Relaxed structures from a DFT study of Ga on Si's site near the interface of amorphous SiO2 on amorphous InGaZnO4 (model 2)

They can include metastable forms and reference structures, such as a clean host or a free molecule. Learned potentials proposed many of the starting structures, and made any amorphous part.

A periodic cell (Ga21In20O150Si34Zn20, net moment 1 μB), relaxed in r2SCAN:
245
Lattice="11 0 0 0 11 0 0 0 26.7144" pbc="T T T"
In 8.415 5.813 0.111
In 0.005 9.03 0.072
Zn 9.039 1.156 0.234
O 7.002 1.466 0.152
O 3.527 9.047 0.157
O 7.255 3.969 0.545
Zn 10.733 3.521 0.615
O 6.707 6.926 0.751
O 6.8 9.502 0.915
Zn 5.919 0.206 1.013
O 9.753 10.539 0.992
Ga 2.556 10.515 1.108
Zn 2.675 7.554 1.246
O 9.732 7.794 1.288
Zn 2.366 2.541 1.725
O 3.966 6.227 1.695
O 4.242 0.04 1.797
O 9.552 2.404 1.79
O 1.448 9.172 1.817
O 1.032 4.064 2.015
O 9.089 5.323 2.1
O 1.637 0.841 2.158
In 8.491 9.218 2.265
Zn 10.575 0.715 2.445
Zn 10.71 6.557 2.366
In 7.9 3.428 2.581
In 5.727 6.648 2.599
O 1.496 6.825 2.938
O 3.543 3.311 2.97
In 2.841 5.228 3.188
O 6.609 1.974 3.336
O 7.477 7.626 3.46
Ga 4.577 10.238 3.458
O 8.947 10.801 3.536
O 6.759 5.054 3.647
Ga 1.641 8.576 3.639
O 3.548 8.731 3.703
In 0.063 3.587 3.787
Ga 8.5 5.969 3.843
O 6.377 10.168 3.758
Zn 4.829 2.373 4.013
O 0.168 1.616 4.245
Zn 1.931 0.812 4.261
Ga 7.369 0.653 4.422
O 9.148 4.053 4.39
O 4.448 6.238 4.426
O 10.075 6.734 4.422
O 3.876 0.603 4.483
O 0.937 9.995 4.624
Zn 10.094 0.067 5.142
O 1.548 4.624 5.06
Zn 6.896 8.663 5.119
Ga 5.743 5.128 5.336
Ga 3.726 7.693 5.458
O 1.803 7.754 5.547
O 8.642 1.329 5.636
O 4.581 3.621 5.595
O 5.038 8.989 5.963
Ga 2.769 3.588 6.103
In 0.247 6.318 6.119
O 6.669 6.726 6.141
O 8.323 9.554 6.098
O 6.185 0.951 6.21
O 2.372 1.768 6.251
In 9.041 3.23 6.398
O 7.053 4.221 6.409
In 4.316 0.052 6.501
Ga 1.11 9.45 6.47
O 10.98 10.928 6.921
O 3.978 6.648 7.04
O 9.568 5.275 7.074
Zn 6.149 2.678 7.237
Zn 7.863 0.38 7.273
Ga 7.768 5.785 7.326
O 2.709 9.866 7.262
Ga 0.896 1.441 7.379
O 10.906 2.981 7.368
Zn 5.573 7.718 7.488
O 10.894 8.292 7.459
Ga 9.088 8.842 7.569
O 2.771 4.08 7.865
O 8.04 2.259 8.113
O 1.062 6.084 8.195
Ga 2.956 5.912 8.35
O 8.328 7.366 8.362
O 4.464 0.595 8.575
Zn 0.092 4.428 8.639
Zn 3.341 2.461 8.817
O 8.378 10.12 8.772
O 1.688 1.36 9.038
O 5.389 3.083 8.959
O 5.441 8.707 9.046
O 7.16 5.29 9.074
In 3.573 9.699 9.169
Ga 0.648 7.771 9.262
O 2.562 7.758 9.566
Ga 8.627 2.695 9.782
O 4.067 5.693 9.842
Ga 8.726 6.167 9.835
Ga 5.622 4.659 9.891
O 9.515 4.386 10.046
O 0.431 9.515 10.038
Zn 9.826 10.6 10.025
O 10.003 1.522 10.116
In 7.059 9.001 10.264
In 5.33 1.375 10.389
O 10.417 6.941 10.401
Ga 0.75 1.97 10.475
O 1.143 3.811 10.664
O 3.663 2.551 10.791
O 7.371 2.167 11.063
Ga 3.601 7.078 11.148
O 7.863 7.179 11.141
O 3.474 10.511 11.068
O 6.092 10.637 11.285
O 8.738 9.771 11.527
Ga 2.825 3.917 11.585
O 5.768 4.723 11.728
Zn 10.704 4.725 11.706
In 1.544 10.044 11.715
O 5.209 7.857 11.88
O 0.951 1.044 12.031
O 2.853 5.682 12.235
In 9.607 7.941 12.284
O 2.604 8.217 12.329
In 7.617 0.415 12.434
Zn 6.961 3.444 12.627
In 6.627 6.432 12.709
In 4.364 9.642 12.791
O 10.601 6.171 13.086
O 8.033 4.898 13.242
Zn 1.362 6.986 13.245
O 10.557 3.464 13.256
O 0.25 9.004 13.315
O 6.164 1.898 13.42
O 2.767 3.358 13.357
In 1.037 2.117 13.78
O 8.084 7.718 13.805
O 2.412 10.46 13.792
O 8.934 0.787 13.871
Ga 9.547 4.631 14.237
In 3.489 5.066 14.227
O 5.65 10.53 14.166
O 5.274 6.234 14.41
Si 1.101 9.828 14.475
Si 5.649 1.06 14.714
O 0.143 0.05 14.969
O 2.173 6.468 15.102
Si 9.509 0.051 15.155
O 4.194 1.523 15.26
O 8.301 3.317 15.446
Si 8.143 8.168 15.355
O 8.89 9.59 15.434
O 1.665 2.474 15.65
O 4.015 8.238 15.614
Si 5.291 7.235 15.717
O 1.41 8.883 15.742
O 6.6 8.136 15.87
O 6.69 1.331 15.958
O 10.002 4.871 16.009
Si 3.172 2.417 16.115
O 3.89 3.984 16.15
Si 2.512 7.754 16.057
O 8.946 7.195 16.349
O 9.256 0.956 16.464
Si 8.062 2.033 16.466
O 5.065 6.227 16.963
Si 9.412 5.874 17.144
Si 4.642 4.744 17.43
O 2.529 7.536 17.644
O 3.133 1.974 17.655
O 5.92 3.913 17.884
O 8.063 2.572 17.985
O 8.178 5.23 17.978
O 10.518 6.3 18.241
O 0.733 0.81 18.425
Si 7.403 3.931 18.541
O 3.627 4.83 18.659
Si 2.005 1.801 18.789
Si 2.587 7.943 19.211
O 1.389 3.215 19.274
O 9.868 9.8 19.302
O 3.001 9.482 19.469
Si 10.854 0.084 19.592
Si 10.866 6.603 19.795
O 1.159 7.563 19.843
O 2.894 1.112 19.961
O 3.676 7.06 19.994
Si 3.802 5.467 20.148
O 7.376 3.9 20.151
O 9.923 1.17 20.379
O 0.128 5.176 20.539
Si 2.568 10.638 20.532
O 9.72 7.474 20.551
O 0.97 10.542 20.648
Si 1.262 4.018 20.675
O 5.26 5.252 20.735
Si 9.303 9.033 20.665
O 2.657 4.77 21.04
O 7.709 9.092 21.006
Si 6.491 4.464 21.39
Si 9.392 0.64 21.827
O 1 2.888 21.803
O 7.77 0.582 21.93
O 9.833 10.034 21.883
O 3.209 10.527 21.981
O 5.866 3.252 22.253
O 7.332 5.485 22.285
O 5.656 9.902 22.347
Si 7.245 10.054 22.26
O 10.037 1.571 22.971
Si 4.402 10.634 23.042
Si 0.474 2.296 23.202
O 4.883 1.122 23.428
O 9.623 5.016 23.419
O 8.793 7.432 23.383
Si 8.257 5.901 23.543
Si 5.316 2.654 23.63
O 7.851 9.773 23.746
O 1.393 1.236 24.035
O 3.962 3.393 24.193
O 0.49 3.511 24.249
O 0.945 6.034 24.288
Si 8.871 8.688 24.404
O 3.872 9.925 24.382
Si 10.783 4.922 24.514
O 6.476 2.856 24.757
O 3.23 7.356 24.811
O 10.319 9.173 24.849
O 7.562 5.655 24.95
Si 2.064 6.389 25.401
Si 4.004 8.671 25.381
O 5.59 8.349 25.454
Si 1.222 1.275 25.664
Si 3.473 3.54 25.727
O 8.164 8.206 25.811
O 2.755 4.973 25.926
O 10.243 4.931 26.064
O 10.801 1.84 26.2
O 2.397 2.371 26.259
O 1.55 10.815 26.266
Si 6.385 2.93 26.379
O 1.312 7.161 26.604
Si 6.737 8.273 26.559
O 4.776 3.195 26.675

A periodic cell (Ga21In20O150Si34Zn20, net moment 1 μB), relaxed in HSE06:
245
Lattice="11 0 0 0 11 0 0 0 26.7144" pbc="T T T"
O 6.953 1.414 0.131
In 8.344 5.698 0.062
In 0.001 9.04 0.091
O 3.536 9.073 0.127
Zn 9.013 1.15 0.207
O 7.223 3.903 0.54
Zn 10.708 3.517 0.62
O 6.718 6.876 0.745
Zn 5.879 0.108 0.933
O 6.814 9.443 0.924
O 9.747 10.557 0.992
Ga 2.55 10.54 1.103
Zn 2.695 7.584 1.231
O 9.785 7.864 1.367
Zn 2.337 2.583 1.73
O 3.986 6.271 1.725
O 4.237 0.027 1.799
O 9.501 2.398 1.753
O 1.473 9.186 1.812
O 0.983 4.082 2.033
O 9.052 5.332 2.069
O 1.64 0.866 2.157
Zn 10.722 6.536 2.346
In 8.508 9.237 2.277
Zn 10.559 0.754 2.427
In 7.902 3.428 2.597
In 5.752 6.654 2.607
O 1.507 6.84 2.942
O 3.501 3.351 2.995
In 2.862 5.277 3.205
O 6.605 2.023 3.39
O 7.476 7.639 3.468
Ga 4.564 10.266 3.472
O 8.922 10.816 3.544
Ga 1.634 8.593 3.633
O 6.766 5.074 3.662
O 3.53 8.765 3.736
In 0.084 3.621 3.831
Ga 8.505 5.98 3.819
O 6.356 10.19 3.783
Zn 4.808 2.409 4.02
O 0.155 1.644 4.224
Zn 1.914 0.824 4.257
Ga 7.355 0.672 4.43
O 9.155 4.048 4.381
O 4.459 6.268 4.434
O 10.083 6.696 4.422
O 3.864 0.627 4.5
O 0.923 10.006 4.616
Zn 10.089 0.103 5.135
O 1.541 4.658 5.085
Zn 6.889 8.681 5.128
Ga 5.751 5.152 5.349
Ga 3.709 7.72 5.457
O 8.628 1.34 5.649
O 4.574 3.664 5.601
O 1.776 7.775 5.555
O 5.03 9.001 5.978
Ga 2.77 3.628 6.116
In 0.239 6.333 6.131
O 8.314 9.544 6.131
O 6.176 0.955 6.231
O 2.341 1.823 6.248
O 6.658 6.727 6.181
In 9.025 3.24 6.399
O 7.055 4.228 6.424
In 4.322 0.054 6.501
Ga 1.099 9.475 6.462
O 10.99 10.961 6.909
O 3.938 6.68 7.032
O 9.563 5.284 7.081
Zn 7.859 0.371 7.279
Zn 6.152 2.683 7.255
O 2.7 9.894 7.253
Ga 0.883 1.481 7.378
O 10.866 2.999 7.402
Ga 7.765 5.785 7.351
Zn 5.536 7.724 7.497
O 10.895 8.333 7.492
Ga 9.074 8.837 7.602
O 2.764 4.118 7.875
O 8.032 2.259 8.122
O 1.038 6.103 8.216
Ga 2.936 5.948 8.352
O 8.345 7.351 8.396
O 4.427 0.617 8.565
Zn 0.036 4.459 8.669
Zn 3.312 2.503 8.835
O 8.358 10.105 8.796
O 1.653 1.406 9.047
O 5.381 3.079 8.976
O 7.142 5.304 9.092
O 5.418 8.73 9.051
In 3.555 9.719 9.152
Ga 0.666 7.816 9.267
O 2.562 7.779 9.547
Ga 8.568 2.678 9.802
O 4.112 5.747 9.799
Ga 5.611 4.648 9.91
Ga 8.692 6.162 9.879
Zn 9.792 10.607 10.041
O 9.45 4.378 10.101
O 0.417 9.537 10.107
O 9.955 1.53 10.171
In 7.002 8.982 10.305
In 5.254 1.37 10.394
O 10.379 7.024 10.388
Ga 0.709 1.971 10.49
O 3.655 2.643 10.804
O 1.039 3.799 10.753
O 3.471 10.582 11.028
O 7.307 2.152 11.077
Ga 3.698 7.077 11.118
O 7.883 7.189 11.193
O 6.055 10.649 11.282
O 8.664 9.801 11.532
Ga 2.722 3.934 11.623
O 5.798 4.738 11.737
In 1.571 10.106 11.732
O 5.303 7.849 11.849
Zn 10.448 4.461 11.874
O 0.94 1.079 12.059
O 2.922 5.708 12.224
O 2.721 8.289 12.248
In 9.567 8.077 12.302
In 7.549 0.437 12.46
O 10.811 6.311 12.511
Zn 6.879 3.405 12.678
In 4.403 9.641 12.699
In 6.705 6.371 12.76
Zn 1.505 7.07 13.151
O 8.099 4.784 13.251
O 0.292 8.95 13.322
O 2.668 3.411 13.388
O 6.156 1.832 13.495
O 10.466 3.394 13.468
In 1.023 2.089 13.848
O 2.37 10.47 13.775
O 8.915 0.646 13.861
O 8.223 7.565 13.88
O 5.568 10.468 14.137
In 3.48 5.069 14.247
O 5.262 6.232 14.383
Si 1.089 9.83 14.487
Ga 9.204 4.125 14.61
Si 5.601 0.962 14.763
O 0.115 0.034 14.974
O 2.156 6.516 15.021
O 4.155 1.517 15.245
Si 9.478 10.98 15.179
Si 8.165 8.087 15.421
O 8.97 9.476 15.443
O 8.021 3.103 15.521
O 4.001 8.229 15.605
O 1.671 2.458 15.697
Si 5.284 7.244 15.685
O 6.576 8.166 15.756
O 1.415 8.905 15.758
O 10.075 5.05 15.912
Si 2.501 7.758 16.041
O 6.575 1.021 16.06
Si 3.18 2.417 16.14
O 3.902 3.986 16.147
O 9.175 0.863 16.476
Si 7.898 1.865 16.509
O 8.757 7.158 16.572
O 5.085 6.232 16.928
Si 9.457 5.82 17.163
Si 4.681 4.752 17.417
O 2.518 7.499 17.618
O 3.172 1.985 17.679
O 5.964 3.945 17.859
O 8.36 4.981 18.015
O 7.882 2.328 18.064
O 10.555 6.306 18.249
O 0.766 0.821 18.429
Si 7.428 3.789 18.546
O 3.669 4.836 18.645
Si 2.04 1.802 18.806
Si 2.605 7.931 19.179
O 1.43 3.212 19.295
O 9.893 9.812 19.291
O 3.011 9.475 19.41
Si 10.882 0.086 19.584
Si 10.897 6.605 19.793
O 1.197 7.553 19.844
O 2.924 1.092 19.967
O 3.714 7.07 19.954
Si 3.837 5.48 20.13
O 7.352 3.818 20.157
O 9.962 1.174 20.375
O 0.16 5.183 20.547
Si 2.593 10.608 20.5
O 9.765 7.489 20.553
O 0.998 10.526 20.628
Si 1.298 4.035 20.681
O 5.287 5.269 20.728
Si 9.338 9.042 20.651
O 2.691 4.795 21.026
O 7.748 9.097 20.998
Si 6.497 4.444 21.372
Si 9.426 0.644 21.817
O 1.042 2.919 21.822
O 7.808 0.58 21.939
O 9.863 10.042 21.872
O 3.245 10.451 21.94
O 7.366 5.461 22.242
O 5.842 3.27 22.262
O 5.704 9.907 22.338
Si 7.292 10.05 22.256
O 10.065 1.584 22.955
Si 4.425 10.612 23.004
Si 0.493 2.312 23.201
O 4.847 1.119 23.375
O 9.627 5.002 23.422
O 8.799 7.406 23.386
Si 8.258 5.878 23.515
Si 5.285 2.641 23.614
O 7.885 9.752 23.744
O 1.399 1.25 24.04
O 3.938 3.376 24.19
O 0.493 3.515 24.262
O 0.939 6.034 24.302
Si 8.885 8.656 24.407
O 3.918 9.908 24.354
Si 10.781 4.921 24.519
O 6.437 2.811 24.753
O 3.23 7.359 24.801
O 7.529 5.617 24.902
O 10.324 9.137 24.872
Si 2.068 6.397 25.399
Si 4.018 8.665 25.364
O 5.596 8.319 25.47
Si 1.21 1.293 25.663
Si 3.457 3.542 25.718
O 8.175 8.158 25.81
O 2.771 4.986 25.92
O 10.22 4.929 26.06
O 10.787 1.844 26.193
O 2.369 2.397 26.267
O 1.547 10.839 26.268
Si 6.345 2.876 26.37
O 1.328 7.167 26.606
Si 6.754 8.223 26.559
O 4.748 3.176 26.67

A periodic cell (Ga21In20O150Si34Zn20, charge -1), relaxed in HSE06:
245
Lattice="11 0 0 0 11 0 0 0 26.7144" pbc="T T T"
O 6.943 1.414 0.132
In 8.336 5.702 0.069
In 10.995 9.047 0.1
O 3.527 9.082 0.131
Zn 9.007 1.153 0.214
O 7.215 3.906 0.538
Zn 10.694 3.523 0.632
O 6.71 6.884 0.74
O 6.815 9.455 0.923
Zn 5.884 0.124 0.98
O 9.742 10.563 0.993
Ga 2.54 10.55 1.117
Zn 2.684 7.591 1.241
O 9.773 7.87 1.366
O 9.482 2.401 1.747
Zn 2.321 2.585 1.745
O 3.979 6.274 1.709
O 4.227 0.034 1.813
O 1.461 9.194 1.815
O 0.969 4.08 2.039
O 9.046 5.333 2.062
O 1.63 0.871 2.166
In 8.502 9.246 2.29
Zn 10.547 0.762 2.444
Zn 10.71 6.549 2.359
In 7.889 3.427 2.607
In 5.738 6.661 2.604
O 3.527 3.369 2.949
O 1.505 6.847 2.925
In 2.858 5.28 3.205
O 6.59 2.018 3.39
O 7.469 7.641 3.455
Ga 4.554 10.273 3.491
O 8.913 10.836 3.541
O 6.752 5.074 3.643
Ga 1.63 8.595 3.644
O 3.526 8.769 3.725
In 0.076 3.637 3.85
Ga 8.493 5.978 3.819
O 6.353 10.202 3.771
Zn 4.789 2.412 4.021
O 0.139 1.655 4.218
Zn 1.9 0.838 4.298
O 9.139 4.058 4.377
O 4.441 6.275 4.415
O 10.082 6.695 4.4
O 3.859 0.632 4.522
Ga 7.341 0.682 4.458
O 0.913 10.016 4.613
Zn 10.069 0.105 5.148
O 1.541 4.669 5.071
Zn 6.887 8.684 5.122
Ga 5.726 5.148 5.333
Ga 3.705 7.724 5.46
O 1.776 7.782 5.536
O 4.541 3.676 5.574
O 8.628 1.368 5.655
O 5.031 9.009 5.963
Ga 2.753 3.644 6.132
In 0.217 6.354 6.142
O 6.628 6.721 6.126
O 8.326 9.562 6.086
O 6.186 0.955 6.239
O 2.308 1.843 6.231
In 9.027 3.269 6.421
O 7.028 4.218 6.401
In 4.336 0.044 6.525
Ga 1.087 9.493 6.462
O 10.992 10.988 6.907
O 9.521 5.324 7.048
O 3.95 6.686 7.024
O 2.699 9.881 7.248
Zn 7.888 0.401 7.303
Zn 6.174 2.682 7.285
Ga 7.725 5.791 7.319
Ga 0.869 1.512 7.394
O 10.878 3.051 7.406
O 10.864 8.331 7.427
Zn 5.552 7.731 7.496
Ga 9.038 8.832 7.578
O 2.788 4.13 7.888
O 8.052 2.284 8.136
O 1.044 6.098 8.17
O 8.2 7.389 8.331
Ga 2.946 5.974 8.361
O 4.415 0.611 8.576
Zn 0.089 4.461 8.751
O 8.373 10.12 8.769
Zn 3.323 2.51 8.858
O 5.384 3.067 8.991
O 5.417 8.755 9.036
O 1.649 1.448 9.051
O 7.16 5.259 9.06
Ga 0.64 7.824 9.227
In 3.534 9.703 9.166
O 2.551 7.745 9.53
Ga 8.603 2.697 9.826
O 4.144 5.76 9.791
Ga 8.697 6.175 9.812
Ga 5.629 4.645 9.917
O 0.493 9.578 10.02
Zn 9.812 10.565 10.035
O 9.482 4.388 10.108
O 9.965 1.505 10.162
O 10.294 7.091 10.213
In 7 8.944 10.318
In 5.274 1.351 10.41
Ga 0.701 1.974 10.515
O 3.67 2.612 10.824
O 1.056 3.808 10.755
O 3.468 10.543 11.044
O 7.334 2.139 11.082
Ga 3.685 7.061 11.135
O 7.851 7.134 11.159
O 6.076 10.633 11.282
O 8.697 9.73 11.505
Ga 2.738 3.902 11.641
O 5.811 4.712 11.741
In 1.553 10.08 11.736
Zn 10.525 4.621 11.928
O 5.286 7.847 11.851
O 0.97 1.074 12.067
O 2.954 5.671 12.222
In 9.623 7.937 12.255
O 2.687 8.242 12.271
In 7.604 0.393 12.43
Zn 6.901 3.384 12.696
In 4.37 9.615 12.735
O 10.758 6.301 12.802
In 6.703 6.366 12.76
Zn 1.443 7.012 13.171
O 8.056 4.788 13.311
O 0.277 9.054 13.278
O 10.435 3.35 13.423
O 2.672 3.397 13.411
O 6.186 1.787 13.481
O 8.15 7.635 13.836
O 2.412 10.462 13.79
O 8.924 0.586 13.875
In 1 2.095 13.858
In 3.493 5.071 14.242
O 5.562 10.435 14.157
O 5.267 6.245 14.397
Si 1.104 9.837 14.472
Ga 9.235 4.129 14.595
Si 5.623 0.935 14.754
O 0.144 0.038 15.01
O 2.201 6.487 15.065
O 4.185 1.514 15.242
Si 9.505 10.943 15.196
Si 8.17 8.072 15.394
O 8.05 3.085 15.512
O 9.01 9.439 15.494
O 4.019 8.244 15.632
O 1.685 2.435 15.706
Si 5.297 7.249 15.7
O 1.415 8.877 15.727
O 6.596 8.157 15.814
O 10.124 4.934 15.972
Si 2.517 7.754 16.04
O 6.591 1.006 16.058
Si 3.199 2.405 16.128
O 3.915 3.975 16.148
O 9.186 0.838 16.486
Si 7.918 1.85 16.497
O 8.781 7.074 16.48
O 5.084 6.23 16.94
Si 9.476 5.777 17.15
Si 4.686 4.746 17.412
O 2.517 7.521 17.627
O 3.189 1.977 17.676
O 5.967 3.94 17.866
O 8.365 4.98 18.035
O 7.89 2.321 18.056
O 10.546 6.319 18.247
O 0.775 0.82 18.427
Si 7.434 3.779 18.54
O 3.674 4.829 18.646
Si 2.05 1.802 18.793
Si 2.605 7.935 19.183
O 1.435 3.21 19.289
O 9.898 9.814 19.293
O 3.016 9.476 19.429
Si 10.886 0.091 19.579
Si 10.896 6.609 19.785
O 1.196 7.558 19.851
O 2.926 1.098 19.967
O 3.711 7.068 19.96
Si 3.84 5.478 20.124
O 7.35 3.803 20.156
O 9.961 1.177 20.37
O 0.163 5.185 20.538
Si 2.592 10.617 20.505
O 9.767 7.492 20.557
Si 9.341 9.045 20.65
O 0.997 10.536 20.633
Si 1.3 4.035 20.672
O 5.288 5.27 20.732
O 2.694 4.791 21.023
O 7.749 9.101 20.997
Si 6.499 4.44 21.366
Si 9.425 0.649 21.811
O 1.04 2.921 21.816
O 7.808 0.584 21.935
O 9.861 10.047 21.872
O 3.241 10.465 21.948
O 7.37 5.457 22.239
O 5.841 3.272 22.264
O 5.703 9.914 22.338
Si 7.292 10.055 22.253
O 10.062 1.592 22.949
Si 4.425 10.618 23.008
Si 0.491 2.318 23.197
O 4.85 1.124 23.38
O 9.63 5.008 23.42
O 8.793 7.408 23.386
Si 8.258 5.878 23.514
Si 5.284 2.647 23.617
O 7.886 9.756 23.741
O 1.391 1.253 24.04
O 3.936 3.381 24.189
O 0.495 3.522 24.255
O 0.938 6.04 24.302
Si 8.882 8.659 24.409
O 3.916 9.913 24.355
Si 10.781 4.926 24.52
O 6.437 2.816 24.754
O 3.229 7.367 24.803
O 7.531 5.617 24.901
O 10.322 9.137 24.874
Si 2.066 6.405 25.401
Si 4.013 8.674 25.372
O 5.592 8.33 25.473
Si 1.203 1.3 25.665
Si 3.452 3.546 25.719
O 8.168 8.164 25.806
O 2.768 4.992 25.915
O 10.216 4.932 26.058
O 10.779 1.853 26.187
O 2.362 2.405 26.261
O 1.543 10.849 26.272
Si 6.34 2.877 26.373
O 1.323 7.176 26.603
Si 6.751 8.235 26.563
O 4.743 3.177 26.665

A periodic cell (Ga21In20O150Si34Zn20, charge +1), relaxed in HSE06:
245
Lattice="11 0 0 0 11 0 0 0 26.7144" pbc="T T T"
O 6.979 1.413 0.134
In 8.36 5.701 0.06
In 0.015 9.028 0.081
O 3.55 9.058 0.126
Zn 9.034 1.143 0.208
O 7.245 3.898 0.541
Zn 10.734 3.51 0.598
O 6.729 6.867 0.751
Zn 5.893 0.101 0.906
O 6.818 9.431 0.928
O 9.759 10.546 0.995
Ga 2.57 10.519 1.092
Zn 2.712 7.569 1.22
O 9.801 7.849 1.359
Zn 2.368 2.563 1.709
O 3.997 6.259 1.732
O 4.258 0.009 1.791
O 9.545 2.399 1.776
O 1.493 9.168 1.812
O 1.017 4.074 2.013
O 1.659 0.848 2.149
O 9.073 5.324 2.075
Zn 10.741 6.523 2.33
In 8.519 9.216 2.265
Zn 10.584 0.725 2.414
In 7.918 3.42 2.585
In 5.767 6.643 2.609
O 3.496 3.32 3.021
O 1.511 6.819 2.966
In 2.868 5.252 3.184
O 6.628 2.006 3.376
O 7.491 7.627 3.474
Ga 4.582 10.243 3.459
Ga 1.649 8.576 3.626
O 8.935 10.78 3.553
O 6.783 5.06 3.665
O 3.544 8.745 3.748
In 0.071 3.575 3.769
Ga 8.522 5.972 3.816
O 6.367 10.165 3.806
Zn 4.835 2.385 4.002
Zn 1.931 0.791 4.226
O 0.176 1.615 4.228
Ga 7.374 0.653 4.41
O 9.171 4.03 4.385
O 4.47 6.24 4.444
O 10.089 6.694 4.439
O 3.874 0.611 4.479
O 0.944 9.978 4.621
Zn 10.109 0.085 5.124
O 1.541 4.609 5.074
Zn 6.914 8.667 5.143
Ga 5.774 5.135 5.346
Ga 3.726 7.699 5.457
O 8.635 1.308 5.645
O 4.607 3.629 5.61
O 1.786 7.753 5.587
O 5.035 8.98 5.996
Ga 2.789 3.571 6.071
In 0.293 6.248 6.079
O 6.174 0.941 6.224
O 6.692 6.731 6.182
O 8.313 9.521 6.209
O 2.358 1.778 6.267
In 9.039 3.198 6.393
O 7.084 4.224 6.431
In 4.323 0.046 6.474
Ga 1.125 9.455 6.467
O 10.989 10.933 6.899
O 3.963 6.653 7.042
O 9.609 5.229 7.079
Zn 6.137 2.676 7.231
Zn 7.84 0.325 7.266
Ga 7.815 5.785 7.319
O 2.713 9.909 7.263
Ga 0.881 1.446 7.376
O 10.852 2.95 7.459
Zn 5.552 7.706 7.503
O 10.956 8.4 7.627
Ga 9.121 8.839 7.667
O 2.76 4.054 7.84
O 8.001 2.2 8.113
O 1.077 6.103 8.192
Ga 2.946 5.854 8.294
O 8.52 7.272 8.403
O 4.434 0.656 8.557
Zn 0.018 4.467 8.663
Zn 3.277 2.441 8.802
O 8.339 10.057 8.873
O 5.393 3.102 8.967
O 7.026 5.426 9.048
O 1.621 1.318 9.069
O 5.423 8.725 9.054
In 3.597 9.767 9.145
Ga 0.718 7.804 9.287
O 2.556 7.903 9.612
Ga 8.507 2.611 9.793
O 4.025 5.742 9.815
Ga 5.558 4.672 9.889
Ga 8.595 6.097 9.88
O 9.313 4.33 10.098
O 9.917 1.505 10.194
Zn 9.702 10.605 10.162
In 5.235 1.438 10.39
O 10.618 6.585 10.354
In 6.957 9.01 10.355
Ga 0.673 1.97 10.471
O 0.127 9.263 10.483
O 0.955 3.804 10.724
O 3.612 2.715 10.758
O 3.423 10.635 11.017
O 7.254 2.151 11.098
Ga 3.693 7.122 11.102
O 8.015 7.249 11.189
O 5.977 10.692 11.289
Ga 2.647 3.99 11.578
O 5.82 4.8 11.707
O 8.529 9.874 11.653
In 1.571 10.113 11.742
O 10.743 6.532 11.805
O 5.356 7.877 11.811
Zn 10.287 4.432 11.854
O 0.899 1.077 12.048
O 2.827 5.772 12.214
O 2.796 8.348 12.275
In 9.549 8.262 12.408
In 7.415 0.475 12.566
Zn 6.889 3.455 12.652
In 6.747 6.402 12.734
In 4.423 9.704 12.676
O 8.193 4.802 13.148
Zn 1.546 7.134 13.137
O 2.674 3.438 13.339
O 6.084 1.958 13.532
O 10.551 3.526 13.493
O 0.325 8.786 13.471
O 8.924 0.776 13.821
In 1.037 2.115 13.811
O 2.324 10.476 13.769
O 8.273 7.51 13.912
O 5.625 10.565 14.097
In 3.459 5.08 14.242
O 5.261 6.23 14.338
Si 1.091 9.817 14.548
Ga 9.226 4.181 14.61
Si 5.57 1.048 14.787
O 0.079 0.016 14.938
O 2.141 6.549 15.016
Si 9.446 0.05 15.131
O 4.095 1.5 15.259
O 8.874 9.556 15.307
Si 8.164 8.123 15.426
O 8.026 3.152 15.473
O 4.012 8.222 15.591
O 1.636 2.487 15.67
Si 5.283 7.224 15.657
O 6.571 8.152 15.717
O 1.47 8.964 15.847
O 10.023 5.17 15.897
O 6.552 1.116 16.072
Si 3.135 2.431 16.148
O 3.875 3.988 16.14
Si 2.518 7.766 16.068
O 9.154 0.901 16.447
Si 7.903 1.936 16.495
O 8.811 7.312 16.629
O 5.094 6.208 16.891
Si 9.428 5.908 17.18
Si 4.663 4.747 17.418
O 2.558 7.476 17.635
O 3.124 2 17.68
O 5.936 3.924 17.864
O 7.939 2.419 18.036
O 8.268 5.089 17.964
O 10.54 6.291 18.282
O 0.74 0.823 18.439
Si 7.416 3.852 18.537
O 3.654 4.857 18.642
Si 2.008 1.803 18.824
Si 2.614 7.928 19.199
O 1.406 3.217 19.308
O 9.879 9.808 19.305
O 3.014 9.473 19.417
Si 10.868 0.081 19.601
Si 10.897 6.606 19.822
O 1.196 7.556 19.841
O 2.909 1.092 19.967
O 3.713 7.068 19.987
O 7.376 3.862 20.144
Si 3.833 5.476 20.141
O 9.952 1.17 20.395
Si 2.588 10.607 20.507
O 0.162 5.19 20.578
O 9.766 7.489 20.577
O 0.993 10.517 20.632
Si 1.292 4.033 20.7
O 5.287 5.253 20.721
Si 9.332 9.04 20.669
O 2.694 4.779 21.034
O 7.742 9.09 21.011
Si 6.507 4.451 21.373
Si 9.417 0.64 21.836
O 1.037 2.912 21.833
O 9.859 10.039 21.888
O 3.24 10.46 21.947
O 7.801 0.574 21.957
O 7.363 5.473 22.248
O 5.87 3.26 22.255
O 5.697 9.895 22.343
Si 7.284 10.042 22.268
O 10.061 1.577 22.975
Si 4.425 10.611 23.007
Si 0.49 2.303 23.211
O 4.861 1.114 23.378
O 9.629 4.995 23.425
O 8.812 7.402 23.394
Si 8.263 5.877 23.52
Si 5.308 2.635 23.608
O 7.876 9.742 23.757
O 1.406 1.241 24.041
O 3.962 3.374 24.186
O 0.494 3.504 24.275
O 0.948 6.024 24.299
Si 8.888 8.654 24.412
O 3.921 9.906 24.36
Si 10.786 4.916 24.517
O 6.457 2.804 24.751
O 3.239 7.348 24.8
O 7.534 5.614 24.907
O 10.326 9.144 24.873
Si 2.078 6.383 25.395
Si 4.028 8.655 25.358
O 5.606 8.308 25.469
Si 1.227 1.278 25.662
Si 3.478 3.534 25.712
O 8.187 8.149 25.819
O 2.782 4.973 25.92
O 10.23 4.93 26.062
O 10.807 1.829 26.204
O 2.393 2.381 26.265
O 1.559 10.822 26.267
Si 6.365 2.873 26.366
O 1.339 7.15 26.608
Si 6.761 8.212 26.559
O 4.768 3.17 26.67
